Calculated properties

When Pb<sub>3</sub>ZnSe<sub>4</sub> (#221) is calculated with DFT (PBEsol) (remark: doubtful: the cell and its end members may not have kept one structure), the energy relative to the composition-weighted average of PbSe and ZnSe in their Fm-3m forms is 108.8 meV atom⁻¹.
We ran DFT (PBEsol) on PbZn<sub>3</sub>Se<sub>4</sub> (#221) (remark: doubtful: the cell and its end members may not have kept one structure) and found that its energy relative to the composition-weighted average of PbSe and ZnSe in their Fm-3m forms is 121.4 meV atom⁻¹.